(101) face of α-cristobalite (SiO₂) bearing 4.9 single silanols (≡Si–OH) per square nanometre, reaction O-AlMeCl* + N2H4 → O-AlCl(NHNH2)* + CH4 (co-reactant's ligand exchange; following O-H* + AlMe2Cl → O-AlMeCl* + CH4; the grafted Al is bonded to one O and one OH of the surface), 1.63 nm² cell by HSE06-D3(BJ)//r2SCAN+rVV10 with a CCSD(T) cluster correction (remark: not checked against measurements; includes a rearrangement of the surface) => E_ads before reaction (negative = bound) -1.27 eV